Calculated properties

Compound & System & Theory & Remark & Reverse barrier height, Eb,rev, from products at infinite separation on the surface [eV] \\
\hline
the reaction N2H4* → NH2NH* + H* on Mo(110) precovered with 7.1 NH per nm² & 1.12 nm² cell & optB88-vdW//rev-vdW-DF2 & the same calculation in rev-vdW-DF2 missed its lab check on clean surfaces' barriers; the layer rearranges into a lower form than its reference; the layer has a lower arrangement that the search missed; the layer rearranges into a higher form than its reference, and a lower one may exist; the search may have missed a lower arrangement of the layer & 1.84 \\